Rb3CoH6 (Fm-3m), neutral Rb vacancy (12-fold site), 40-atom cell, from the pure elements by LDA (remark: doubtful: it includes the strain energy of another functional's geometry) → formation energy 2.18 eV
NbSn₂S₄Se₂ (C2/m), 2D sheet, 3 monolayers by optB88-vdW → work function 5.83 eV
YScPd (P31m), zinc substituting for scandium, site fraction 1/9 by r²SCAN+SOC (remark: doubtful: it includes the strain energy of another functional's geometry) → substitution energy -0.29 eV
GeO₂ (Pnma), gallium substituting for germanium, site fraction 1/8 by HSE06 (remark: doubtful: it includes the strain energy of another functional's geometry) → substitution energy 2.46 eV
Co₂AlSi(110) (Fm3̄m), 3.9 Å thick film by PBEsol → surface energy 2.01 J/m2
RhGaSe₃ (P2₁/m) by r²SCAN+D3(BJ) → computed band gap 0.91 eV
MgV₄GaC₂ (P6̄m2) by r²SCAN → lattice constant a 2.934 Å, lattice constant c 13.39 Å
PdRhSe₃(101̄0) (R3̄), 5.5 Å thick film by PET-OMAD-S (machine-learned potential) → surface energy 0.80 J/m2
LaAg₂Sn(101̄0) (P6₃/mmc), 12.4 Å thick film by r²SCAN+SOC (remark: doubtful: it includes the strain energy of another functional's geometry) → surface energy 1.02 J/m2
YScSe₂ (Cm) by AM05 → density of states within about 0.4 eV of the Fermi level 0.451 states/eV per atom
kusachiite (Bi₂CuO₄), nickel substituting for bismuth, site fraction 1/8 by PBEsol+DMFT (remark: not the ground state) → largest lasting moment of a d shell in the paramagnet 1.835 μB, largest instantaneous moment of a d shell 1.895 μB
Ru₂CoAl₂(001) (I4/mmm), 21.1 Å thick film by HISS → magnetic moment 0.53 μB/atom